Computed values

| Crystal | Space group | Method | Result | expt. |
|---|---|---|---|---|
| TlInI2 | Amm2 | r2SCAN+rVV10 | conduction-band density-of-states effective mass 0.43 m0; effective density of states at the conduction band edge at 300 K 7.2e+18 per cm³; ΔE to next CB 0.73 eV; effective mass of a hole (m*_h) 0.58 m0; valence-band density-of-states effective mass 0.88 m0; effective density of states in the valence band at 300 K 2.1e+19 per cm³ | - |
| Zr2RuPdSb2 | I-42d, #122 | r2SCAN meta-GGA | conduction-band density-of-states effective mass 1.3 m0; effective density of states at the conduction band edge at 300 K 3.9e+19 per cm³; ΔE to next CB 0.00 eV; effective mass of a hole (m*_h) 0.75 m0; valence-band density-of-states effective mass 2.1 m0; effective density of states in the valence band at 300 K 7.8e+19 per cm³ | - |
| ZnCoSi2O6 | C2/c | r2SCAN+U | conduction-band density-of-states effective mass 20 m0; effective density of states at the conduction band edge at 300 K 2.2e+21 per cm³; energy of the next same-spin conduction band above the lowest conduction band 0.00 eV; effective mass of a hole (m*_h) 17 m0; valence-band density-of-states effective mass 13 m0; effective density of states in the valence band at 300 K 1.2e+21 per cm³ | - |
| C8H12Cl2CuN6 | P2_1/c, #14 | r2SCAN+rVV10 | conduction-band density-of-states effective mass 7.3 m0; effective density of states at the conduction band edge at 300 K 4.9e+20 per cm³; energy of the next same-spin conduction band above the lowest conduction band 0.00 eV; exchange splitting between the conduction band minima of the two spin channels 2.59 eV; effective mass of a hole (m*_h) 20 m0; valence-band density-of-states effective mass 9.5 m0 | - |
| RbPb2CeBr8 | P2/m, #10 | r2SCAN+U | conduction-band density-of-states effective mass 10 m0; effective density of states at the conduction band edge at 300 K 8e+20 per cm³; energy of the next same-spin conduction band above the lowest conduction band 0.00 eV; exchange splitting between the conduction band minima of the two spin channels 0.55 eV; valence-band density-of-states effective mass 19 m0; effective density of states in the valence band at 300 K 2.1e+21 per cm³ | - |
| Rb2Y2PaS6 | C2/m, #12 | r2SCAN+rVV10 | conduction-band density-of-states effective mass 1.9 m0; effective density of states at the conduction band edge at 300 K 6.5e+19 per cm³; energy of the next same-spin conduction band above the lowest conduction band 0.03 eV; exchange splitting between the conduction band minima of the two spin channels 0.10 eV; valence-band density-of-states effective mass 11 m0; effective density of states in the valence band at 300 K 9.1e+20 per cm³ | - |
| Rb2KScH6 | Fm-3m, #225 | r2SCAN meta-GGA | conduction-band density-of-states effective mass 1.7 m0; effective density of states at the conduction band edge at 300 K 5.8e+19 per cm³; ΔE to next CB 0.64 eV; effective mass of a hole (m*_h) 2.6 m0; valence-band density-of-states effective mass 9.7 m0; effective density of states in the valence band at 300 K 7.6e+20 per cm³ | - |
| Ba3Ge4P6 | P2_1/m, #11 | r2SCAN+rVV10 | conduction-band density-of-states effective mass 1.1 m0; effective density of states at the conduction band edge at 300 K 3e+19 per cm³; ΔE to next CB 0.00 eV; effective mass of a hole (m*_h) 0.66 m0; valence-band density-of-states effective mass 0.65 m0; effective density of states in the valence band at 300 K 1.3e+19 per cm³ | - |
| K7SrGd2B15O30 | R32, #155 | r2SCAN meta-GGA | conduction-band density-of-states effective mass 0.58 m0; effective density of states at the conduction band edge at 300 K 1.1e+19 per cm³; energy of the next same-spin conduction band above the lowest conduction band 0.47 eV; exchange splitting between the conduction band minima of the two spin channels 0.01 eV; effective mass of a hole (m*_h) 3.6 m0; valence-band density-of-states effective mass 6.8 m0 | - |
| La3GdCu2O8 | P4mm, #99 | r2SCAN meta-GGA | conduction-band density-of-states effective mass 1.5 m0; effective density of states at the conduction band edge at 300 K 4.5e+19 per cm³; energy of the next same-spin conduction band above the lowest conduction band 0.16 eV; effective mass of a hole (m*_h) 0.52 m0; valence-band density-of-states effective mass 1.7 m0; effective density of states in the valence band at 300 K 5.5e+19 per cm³ | - |
| Ag2Nb4O11 | R-3c, #167 | r2SCAN meta-GGA | conduction-band density-of-states effective mass 7.5 m0; effective density of states at the conduction band edge at 300 K 5.1e+20 per cm³; ΔE to next CB 0.00 eV; effective mass of a hole (m*_h) 4.0 m0; valence-band density-of-states effective mass 8.8 m0; effective density of states in the valence band at 300 K 6.6e+20 per cm³ | - |
| K2CoCl4 | P2_1/c, #14 | r2SCAN+U+rVV10 | conduction-band density-of-states effective mass 21 m0; effective density of states at the conduction band edge at 300 K 2.4e+21 per cm³; energy of the next same-spin conduction band above the lowest conduction band 0.01 eV; valence-band density-of-states effective mass 15 m0; effective density of states in the valence band at 300 K 1.4e+21 per cm³; ΔE to next VB (same spin) 0.02 eV | - |
| RaSr3Ti4O12 | P4/mmm | r2SCAN meta-GGA | conduction-band density-of-states effective mass 2.4 m0; effective density of states at the conduction band edge at 300 K 9.6e+19 per cm³; ΔE to next CB 0.00 eV; effective mass of a hole (m*_h) 2.2 m0; valence-band density-of-states effective mass 5.9 m0; effective density of states in the valence band at 300 K 3.6e+20 per cm³ | - |
| Ca2P2O7 | C2/m, #12 | r2SCAN meta-GGA | conduction-band density-of-states effective mass 0.54 m0; effective density of states at the conduction band edge at 300 K 9.9e+18 per cm³; ΔE to next CB 1.35 eV; effective mass of a hole (m*_h) 2.9 m0; valence-band density-of-states effective mass 3.4 m0; effective density of states in the valence band at 300 K 1.6e+20 per cm³ | - |
| SiF4 | I-43m, #217 | r2SCAN+rVV10 | conduction-band density-of-states effective mass 0.64 m0; effective density of states at the conduction band edge at 300 K 1.3e+19 per cm³; effective mass of a hole (m*_h) 5.4 m0; valence-band density-of-states effective mass 11 m0; effective density of states in the valence band at 300 K 8.9e+20 per cm³; energy separation ΔE to the next valence band 0.00 eV | - |
| CrHPO3·2H2O | P2_12_12_1, #19 | r2SCAN+U | conduction-band density-of-states effective mass 8.1 m0; effective density of states at the conduction band edge at 300 K 5.8e+20 per cm³; energy of the next same-spin conduction band above the lowest conduction band 0.18 eV; valence-band density-of-states effective mass 34 m0; effective density of states in the valence band at 300 K 5.1e+21 per cm³; ΔE to next VB (same spin) 0.00 eV | - |
| Ba3HfSn2O9 | P-3m1, #164 | r2SCAN meta-GGA | conduction-band density-of-states effective mass 0.32 m0; effective density of states at the conduction band edge at 300 K 4.6e+18 per cm³; ΔE to next CB 2.04 eV; effective mass of a hole (m*_h) 2.0 m0; valence-band density-of-states effective mass 6.5 m0; effective density of states in the valence band at 300 K 4.2e+20 per cm³ | - |
| Ba(OH)Br | Pnma, #62 | r2SCAN meta-GGA | conduction-band density-of-states effective mass 0.39 m0; effective density of states at the conduction band edge at 300 K 6.2e+18 per cm³; ΔE to next CB 0.24 eV; effective mass of a hole (m*_h) 2.4 m0; valence-band density-of-states effective mass 2.3 m0; effective density of states in the valence band at 300 K 8.5e+19 per cm³ | - |
| TlHgUCl6 | P-31c, #163 | r2SCAN+rVV10 | conduction-band density-of-states effective mass 17 m0; effective density of states at the conduction band edge at 300 K 1.8e+21 per cm³; energy of the next same-spin conduction band above the lowest conduction band 0.00 eV; effective mass of a hole (m*_h) 4.4 m0; valence-band density-of-states effective mass 4.1 m0; effective density of states in the valence band at 300 K 2.1e+20 per cm³ | - |
| Ba4PtRe2O12 | C2/m, #12 | r2SCAN meta-GGA | conduction-band density-of-states effective mass 1.6 m0; effective density of states at the conduction band edge at 300 K 4.9e+19 per cm³; ΔE to next CB 0.32 eV; effective mass of a hole (m*_h) 3.3 m0; valence-band density-of-states effective mass 9.0 m0; effective density of states in the valence band at 300 K 6.7e+20 per cm³ | - |
| TaMnIrGa | F-43m, #216 | r2SCAN meta-GGA | conduction-band density-of-states effective mass 0.73 m0; effective density of states at the conduction band edge at 300 K 1.6e+19 per cm³; ΔE to next CB 0.35 eV; effective mass of a hole (m*_h) 0.46 m0; valence-band density-of-states effective mass 0.87 m0; effective density of states in the valence band at 300 K 2.1e+19 per cm³ | - |
| VH2P3O10 | P21/c | r2SCAN+U | conduction-band density-of-states effective mass 15 m0; effective density of states at the conduction band edge at 300 K 1.5e+21 per cm³; energy of the next same-spin conduction band above the lowest conduction band 0.00 eV; exchange splitting between the conduction band minima of the two spin channels 1.28 eV; effective mass of a hole (m*_h) 16 m0; valence-band density-of-states effective mass 8.3 m0 | - |
| CsRbTl2F4 | P2/m, #10 | r2SCAN meta-GGA | conduction-band density-of-states effective mass 0.53 m0; effective density of states at the conduction band edge at 300 K 9.7e+18 per cm³; ΔE to next CB 0.18 eV; effective mass of a hole (m*_h) 3.3 m0; valence-band density-of-states effective mass 4.2 m0; effective density of states in the valence band at 300 K 2.1e+20 per cm³ | - |
| CuInS2 | Pna2_1, #33 | r2SCAN meta-GGA | conduction-band density-of-states effective mass 0.095 m0; effective density of states at the conduction band edge at 300 K 7.3e+17 per cm³; ΔE to next CB 0.96 eV; effective mass of a hole (m*_h) 1.4 m0; valence-band density-of-states effective mass 2.0 m0; effective density of states in the valence band at 300 K 6.9e+19 per cm³ | CuInS2 (roquesite, I-42d): hole mass = 1.3 m_e (Hall effect) |